- barium calcium lead chloride (BaCa2PbCl8) in P2/m: r2SCAN+rVV10 shifted to the HSE06 gap onset of direct absorption at 1 per μm 5.39 eV, calculated onset above band gap 0.07 eV, onset of direct absorption at 10 per μm 5.51 eV, direct absorption at 589 nm 0.00 per μm, efficiency of an ideal solar cell 0.5 μm thick by direct absorption 0.0 %